Computed values

The (110) surface of Mg2O8Si3 (space group C2/m) (9.4 Å film) was studied in r²SCAN, where its conduction band minimum below the vacuum level equals 2.63 eV.
The (100) surface of HfWO4 (hafnium tungsten oxide) (space group P4/nmm) (3.5 Å film) was studied in r²SCAN (remark: doubtful: the cells may differ in a second way, such as a distortion that only some of them made, so their differences needn't come from the stated change), where its conduction band minimum below the vacuum level equals 3.60 eV.
A sheet of TiMo2S6 (space group Cm) (2 layers) was studied in r2SCAN+rVV10, where its conduction band minimum below the vacuum level equals 6.14 eV.
The (100) surface of ClCsO2 (space group Cmcm) (9.7 Å film) was studied in HSE, where its conduction band minimum below the vacuum level equals 1.58 eV.
The (100) surface of GdKNaO5Ta (space group P4/nmm) (8.5 Å film) was studied in HSE, where its conduction band minimum below the vacuum level equals 0.93 eV.
The (010) surface of CdZn2Te3 (cadmium zinc telluride) (space group Imm2) (13.2 Å film) was studied in HSE, where its conduction band minimum below the vacuum level equals 3.49 eV.
The (010) surface of AsB3NP (space group Cm) (4.4 Å film) was studied in SG4, where its conduction band minimum below the vacuum level equals 4.85 eV.
A sheet of SnPtO4 (space group C2/m) (3 layers) was studied in r2SCAN+rVV10, where its conduction band minimum below the vacuum level equals 5.16 eV.
Within rev-vdW-DF2, a sheet of Hf3Zr2S9Te (space group Cm) (1 layer) (remark: doubtful) is found to have a conduction band minimum below the vacuum level of 5.27 eV.
The (11-20) surface of HgSTe4Zn4 (space group R3m) (6.4 Å film) was studied in EV93, where its conduction band minimum below the vacuum level equals 3.25 eV.
The (11-20) surface of CMgN2 (space group R-3m) (9.8 Å film) was studied in BLYP, where its conduction band minimum below the vacuum level equals 1.68 eV.
A two-dimensional crystal of ordered ZrS1.75Se0.25 (space group Cm) (3 layers) was studied in r²SCAN, where its conduction band minimum below the vacuum level equals 5.32 eV.